Simulation summary

ScCrS3 in R-3
functional: HSE06
calculated largest gap near E_F: 1.770 eV
calculated energy separation between the highest filled and lowest empty states: 1.770 eV
largest atomic spin magnetic moment: 2.960 μB

In4Ga3AlSb8 in Cm, neutral O interstitial, 32-atom cell
functional: HSE06
calculated largest gap near E_F: 0.350 eV
calculated energy separation between the highest filled and lowest empty states: 0.350 eV

Al3BP3As in Pmm2, No. 25, Sn incorporated on the P sublattice (Sn(P)) (next to 2 Al and 2 B), sublattice concentration 1/12
functional: r2SCAN
calculated largest gap near E_F: 0.218 eV
calculated energy separation between the highest filled and lowest empty states: 0.218 eV

Cd3Zn5S4Se4 in P3m1, No. 156, neutral antisite Se on the S sublattice (Se(S)) (site 1 of 4), supercell of 48 atoms
functional: HSE06
calculated largest gap near E_F: 1.788 eV
calculated energy separation between the highest filled and lowest empty states: 1.788 eV

thortveitite-type indium germanate in C2/m, No. 12, Se incorporated on the Ge sublattice (Se(Ge)), sublattice concentration 1/8
functional: HISS
remark: doubtful: this method may have relaxed the cell to another structure than the given one
calculated largest gap near E_F: 3.114 eV
calculated energy separation between the highest filled and lowest empty states: 3.114 eV
expt.: undoped In2Ge2O7 (C2/m): band gap 4.43 eV

KScIn2Br6 in R3, No. 146, Pb incorporated on the In sublattice (Pb(In)) (site 2 of 2), sublattice concentration 1/6
functional: PBEsol
calculated largest gap near E_F: 2.197 eV
calculated energy separation between the highest filled and lowest empty states: 0.000 eV

KNaTiF6 in P312, No. 149, neutral Xe in an interstitial position (Xe(i)), supercell of 27 atoms
functional: r2SCAN
calculated largest gap near E_F: 4.514 eV
calculated energy separation between the highest filled and lowest empty states: 4.514 eV

rubidium chloride in R3m, No. 160
functional: ωB97X
calculated largest gap near E_F: 10.43 eV
calculated energy separation between the highest filled and lowest empty states: 10.43 eV
expt.: RbCl (NaCl type, Fm-3m): band gap 8.2 eV

SrScAgSSe2 in Cmcm, neutral Se vacancy, 36-atom cell
functional: HSE06
calculated largest gap near E_F: 1.216 eV
calculated energy separation between the highest filled and lowest empty states: 1.216 eV

MgScAg2F7 in Imm2, No. 44
functional: DD-RSH-CAM
calculated largest gap near E_F: 7.820 eV
calculated energy separation between the highest filled and lowest empty states: 7.820 eV

Pb2GeBr6 in P-31m, Sb substituting for Pb, 1 in 6
functional: r²SCAN+rVV10
remark: doubtful: the cell's symmetry or starting geometry may have kept it from a lower structure
calculated largest gap near E_F: 1.612 eV
calculated energy separation between the highest filled and lowest empty states: 0.327 eV

Mg3Cd3Zn2O8 in Amm2, No. 38
functional: HSE06
calculated largest gap near E_F: 1.988 eV
calculated energy separation between the highest filled and lowest empty states: 1.988 eV